Simulation summary

amorphous SiO2 with 4.1 OH per nm², C atom (in C8H20HfN2; bonded to 3 H and C; one of 4 alike) of the adsorbed product of the step O-H* + O-Hf(NEt2)3* → (O)2Hf(NEt2)2* + HNEt2 (earlier: Hf(NEt2)4 binds at O-H and loses NEt2 as HNEt2), coverage 0.69 per nm²; HSE06 ΔSCF on r²SCAN+rVV10 geometries (remark: not checked against measurements; one small patch, and a learned potential made the glass; the surface is metastable, as it has a lower form; the product may have lower forms); core-level C 1s binding-energy shift (relative to C bonded to 3 H and C in gaseous Hf(NEt2)4): -0.34 eV